DFT results

At the r²SCAN + spin-orbit coupling level, p-type conduction in rhombohedral BaZnCr2O8 in No. 148 shows a S (600 K, doping 1e+18 cm⁻³) of 824 μV K⁻¹, a S (600 K, doping 1e+19 cm⁻³) of 626 μV K⁻¹, a S (600 K, doping 1e+20 cm⁻³) of 427 μV K⁻¹ and a S (600 K, doping 1e+21 cm⁻³) of 227 μV K⁻¹.

At the r²SCAN + spin-orbit coupling level, holes in IrPTe in Pbca (remark: The undoped crystal's own electrons and holes change the coefficient by 10 μV/K or more up to 10¹⁸ per cm³ at 900 K, and the second set's often at heavier doping and lower temperature too. Those values hang on the gap, and on giving electrons and holes the same relaxation time. r2SCAN usually makes a gap too narrow. HSE06 gives these bands a gap of 1.54 eV) shows a S (600 K, doping 1e+18 cm⁻³) of 650 μV K⁻¹, a S (600 K, doping 1e+19 cm⁻³) of 452 μV K⁻¹, a S (600 K, doping 1e+20 cm⁻³) of 258 μV K⁻¹ and a S (600 K, doping 1e+21 cm⁻³) of 88 μV K⁻¹.

According to HSE06 + spin-orbit coupling, mobile electrons in tetragonal BaSeS2 in No. 113 has a S (600 K, doping 1e+18 cm⁻³) of -557 μV K⁻¹, a S (600 K, doping 1e+19 cm⁻³) of -361 μV K⁻¹, a S (600 K, doping 1e+20 cm⁻³) of -184 μV K⁻¹ and a S (600 K, doping 1e+21 cm⁻³) of -95 μV K⁻¹.

At the HSE06 + spin-orbit coupling level, mobile electrons in triclinic Sb2S3 (antimony sulfide) in No. 2 shows a S (600 K, doping 1e+18 cm⁻³) of -559 μV K⁻¹, a S (600 K, doping 1e+19 cm⁻³) of -362 μV K⁻¹, a S (600 K, doping 1e+20 cm⁻³) of -181 μV K⁻¹ and a S (600 K, doping 1e+21 cm⁻³) of -60 μV K⁻¹.

At the r²SCAN + spin-orbit coupling level, p-type conduction in hexagonal SrGaAsO in No. 186 shows a S (600 K, doping 1e+18 cm⁻³) of 531 μV K⁻¹, a S (600 K, doping 1e+19 cm⁻³) of 338 μV K⁻¹, a S (600 K, doping 1e+20 cm⁻³) of 181 μV K⁻¹ and a S (600 K, doping 1e+21 cm⁻³) of 75 μV K⁻¹.

At the r²SCAN + spin-orbit coupling level, p-type conduction in wurtzite indium(III) phosphide shows a S (600 K, doping 1e+18 cm⁻³) of 603 μV K⁻¹, a S (600 K, doping 1e+19 cm⁻³) of 406 μV K⁻¹, a S (600 K, doping 1e+20 cm⁻³) of 221 μV K⁻¹ and a S (600 K, doping 1e+21 cm⁻³) of 84 μV K⁻¹.

According to r²SCAN + spin-orbit coupling, p-type conduction in wurtzite-derived beta-copper gallium oxide (remark: The undoped crystal's own electrons and holes change the coefficient by 10 μV/K or more up to 10²⁰ per cm³ at 600 K and up to 10²¹ at 900 K, and the second set's often at heavier doping and lower temperature too. Those values, of which some even have their sign reversed, hang on the gap, and on giving electrons and holes the same relaxation time. r2SCAN usually makes a gap too narrow. HSE06 gives these bands a gap of 1.53 eV; The holes are so heavy that they may hop rather than move in bands, which the calculation assumes) has a S (600 K, doping 1e+18 cm⁻³) of -420 μV K⁻¹, a S (600 K, doping 1e+19 cm⁻³) of -350 μV K⁻¹, a S (600 K, doping 1e+20 cm⁻³) of 428 μV K⁻¹ and a S (600 K, doping 1e+21 cm⁻³) of 319 μV K⁻¹.

At the HSE06 + spin-orbit coupling level, mobile electrons in rhombohedral ScAlCO in No. 166 shows a S (600 K, doping 1e+18 cm⁻³) of -646 μV K⁻¹, a S (600 K, doping 1e+19 cm⁻³) of -448 μV K⁻¹, a S (600 K, doping 1e+20 cm⁻³) of -253 μV K⁻¹ and a S (600 K, doping 1e+21 cm⁻³) of -78 μV K⁻¹.

According to r²SCAN + spin-orbit coupling, p-type conduction in monoclinic BiBO3 (bismuth orthoborate) in No. 14 has a S (600 K, doping 1e+18 cm⁻³) of 624 μV K⁻¹, a S (600 K, doping 1e+19 cm⁻³) of 427 μV K⁻¹, a S (600 K, doping 1e+20 cm⁻³) of 238 μV K⁻¹ and a S (600 K, doping 1e+21 cm⁻³) of 97 μV K⁻¹.

According to r²SCAN + spin-orbit coupling, p-type conduction in cubic CaTa2O6 (calcium metatantalate) in No. 200 has a S (600 K, doping 1e+18 cm⁻³) of 828 μV K⁻¹, a S (600 K, doping 1e+19 cm⁻³) of 630 μV K⁻¹, a S (600 K, doping 1e+20 cm⁻³) of 432 μV K⁻¹ and a S (600 K, doping 1e+21 cm⁻³) of 236 μV K⁻¹.

At the r²SCAN + spin-orbit coupling level, p-type conduction in 4H-zinc sulphide in No. 186 shows a S (600 K, doping 1e+18 cm⁻³) of 667 μV K⁻¹, a S (600 K, doping 1e+19 cm⁻³) of 469 μV K⁻¹, a S (600 K, doping 1e+20 cm⁻³) of 275 μV K⁻¹ and a S (600 K, doping 1e+21 cm⁻³) of 107 μV K⁻¹.

According to r²SCAN + spin-orbit coupling, mobile electrons in trigonal Mg3Sb2 (magnesium antimonide) in No. 164 (remark: The undoped crystal's own electrons and holes change the coefficient by 10 μV/K or more up to 10¹⁸ per cm³ at 600 K and up to 10¹⁹ at 900 K, and the second set's often at heavier doping and lower temperature too. Those values hang on the gap, and on giving electrons and holes the same relaxation time. r2SCAN usually makes a gap too narrow. HSE06 gives these bands a gap of 0.48 eV) has a S (600 K, doping 1e+18 cm⁻³) of -488 μV K⁻¹, a S (600 K, doping 1e+19 cm⁻³) of -397 μV K⁻¹, a S (600 K, doping 1e+20 cm⁻³) of -210 μV K⁻¹ and a S (600 K, doping 1e+21 cm⁻³) of -74 μV K⁻¹.